Computed values

gaseous B(NMe3), name: (trimethylamine)boron; ωB97M-V without VV10//ωB97X-D3(BJ) (remark: not checked against measurements); static isotropic electronic polarizability α_iso: 12.3 Å³
amorphous Ta2O5 with 4.7 OH per nm², reaction Si(nPr)(OMe)3 → Si(nPr)(OMe)2* + OMe* (Si(nPr)(OMe)3 = trimethoxy(propyl)silane), 1.27 nm² cell, gas at 10 Pa; transition-state theory on r2SCAN+rVV10 (remark: this method missed its lab check on sticking probabilities; one patch of a glass that a learned potential made; the product can fall back, so it assumes a further step that takes 1 s; the slab has a lower form); common logarithm of the net per-site reaction rate in s⁻¹ at 150 °C, competition from other reactions ignored: -0.3; common logarithm of the net per-site reaction rate in s⁻¹ at 250 °C, competition from other reactions ignored: -2.9; common logarithm of the net per-site reaction rate in s⁻¹ at 350 °C, competition from other reactions ignored: -5.1; common logarithm of the net per-site reaction rate in s⁻¹ at 450 °C, competition from other reactions ignored: -6.7
wurtzite Al0.67Sc0.33N with Y on 8.33% of the cation sites, stress-free, one quasi-random Al28Sc16Y4N48 cell; LDA (remark: not checked against measurements); a: 3.310 Å; c: 4.934 Å
the reaction MoO2(CH3)I* → MoO2I* + CH3* on Mo(110); harmonic transition-state theory on RPBE//rev-vdW-DF2 (remark: a bond is so stretched that an adsorbate may be little more than its pieces; the barrier may be too low, as DFT didn't follow the whole path); log10 of the site-normalized backward rate constant in s⁻¹ at unit coverages, 300 °C: 5.0